Q: What does HSE give for RbGaAsH [P3m1] (on the lattice of RbAlAsH)?
A: The calculated E_gap is 1.73 eV.

Q: What does PBEsol+D3(BJ) give for KNa2TlBr2Cl2 [P2/m]?
A: The calculated E_gap is 3.50 eV.

Task: estimate the GGA-PBEsol result for YVO4 [Cmcm].
Answer: calculated E_gap 3.23 eV
In the lab, YVO4 (I41/amd) shows a band gap of 3.8 eV.

Task: estimate the HSE result for Na2LiTlCl6 [Fm-3m].
Answer: calculated E_gap 2.98 eV

Q: What does GW (G₀W₀@r2SCAN) give for InGaAl2P4 [P-42m]?
A: The calculated E_gap is 2.25 eV.

Q: What does r2SCAN+D3(BJ) give for TiSTe [P-6m2] (at 1.5 GPa)?
A: The calculated E_gap is 0.00 eV.

Q: What does OFR2 give for CdZn4S2Te3 [R3m] (-0.8% biaxial strain in the (10-10) plane)?
A: The calculated E_gap is 0.56 eV.

Task: estimate the HSE result for BaNdN [P4/nmm].
Answer: calculated E_gap 0.00 eV

Task: estimate the HSE06+D3(BJ) result for Sb2Se2Te [R-3m] (-3% uniaxial strain along [11-20], other dimensions held) (remark: doubtful: the k-points may have missed a band edge, or a crossing of bands).
Answer: calculated E_gap 0.30 eV

Q: What does HSE give for Sc2HfSnC [P4/mmm]?
A: The calculated E_gap is 0.00 eV.

Task: estimate the HSE result for Na3TeO3F3 [R3] (at 12 GPa).
Answer: calculated E_gap 5.25 eV

Q: What does DFT-LDA give for V2PdN [R-3m]?
A: The calculated E_gap is 0.00 eV.